First-principles data

r2SCAN gives stannite Cu2HgSnTe4 (uniaxially strained by +2.4% along [001], zero transverse strain) an average distance from each atom to its closest neighbor of 2.665 Å, a shortest Sn–X distance (X in the first shell) of 2.830 Å and a maximum distance from Sn to its first-shell neighbors of 2.830 Å.
PBEsol predicts that Co5Ni3Ag2 [Amm2] (on the lattice of Co5Ni3Cu2) has an average distance from each atom to its closest neighbor of 2.386 Å and an average of the 12 shortest interatomic distances from the Ag site of 2.494 Å.
r2SCAN predicts that the barium zirconium nitride BaZrN2 [R-3m, rhombohedral] (+1.6% equibiaxial strain in (10-10), other strain components zero) has an average distance from each atom to its closest neighbor of 2.428 Å, a shortest N–X distance (X in the first shell) of 2.295 Å and a maximum distance from N to its first-shell neighbors of 2.321 Å.
r2SCAN gives Pt2Mo-type VNi2 (+3.6% equibiaxial strain in (001), other strain components zero) an average distance from each atom to its closest neighbor of 2.495 Å, a shortest Ni–X distance (X in the first shell) of 2.495 Å and a maximum distance from Ni to its first-shell neighbors of 2.593 Å.
PBEsol predicts that the palladium ruthenium germanide PdRu5Ge3 [Amm2, orthorhombic] (in the PdPt5Ge3 lattice) has an average distance from each atom to its closest neighbor of 2.512 Å and a first-shell ⟨d⟩ at the Ru site of 2.692 Å.
r2SCAN predicts that the lead titanium oxide PbTi3O7 [P21/m, monoclinic] (uniaxially strained by -3% along [100], zero transverse strain) has an average distance from each atom to its closest neighbor of 1.905 Å, a shortest O–X distance (X in the first shell) of 1.753 Å and a maximum distance from O to its first-shell neighbors of 2.213 Å.
r2SCAN predicts that the titanium telluride Ti3Te4 [P63/m, hexagonal] (in the Sb3Te4 lattice) has an average distance from each atom to its closest neighbor of 2.803 Å and an average of the 5 shortest interatomic distances from the Ti site of 2.951 Å.
r2SCAN predicts that the ruthenium palladium germanide RuPd3Ge4 [Pm, monoclinic] (+3% equibiaxial strain in (001), other strain components zero) has an average distance from each atom to its closest neighbor of 2.509 Å, a shortest Ru–X distance (X in the first shell) of 2.460 Å and a maximum distance from Ru to its first-shell neighbors of 2.630 Å.
r2SCAN predicts that the scandium platinum antimonide ScPt5Sb [P4/mmm, tetragonal] (uniaxially strained by +3.6% along [100], zero transverse strain) has an average distance from each atom to its closest neighbor of 2.739 Å, a shortest Sc–X distance (X in the first shell) of 2.808 Å and a maximum distance from Sc to its first-shell neighbors of 2.895 Å.
HSE06 predicts that ScGaB2O6 [R-3, rhombohedral] (in the LuScB2O6 lattice) has an average distance from each atom to its closest neighbor of 1.552 Å and an average of the 6 shortest interatomic distances from the Ga site of 2.101 Å.
HSE06 predicts that Sr3Al3Si2SbO14 [P321, trigonal] (+1.5% equibiaxial strain in (0001), other strain components zero) has an average distance from each atom to its closest neighbor of 1.819 Å, a shortest Sb–X distance (X in the first shell) of 1.983 Å and a maximum distance from Sb to its first-shell neighbors of 1.983 Å.
r2SCAN predicts that Nb4Ag3 intermetallic [P6/mmm, hexagonal] (in the Nb4Cu3 lattice) has an average distance from each atom to its closest neighbor of 2.529 Å and an average of the 4 shortest interatomic distances from the Ag site of 2.472 Å.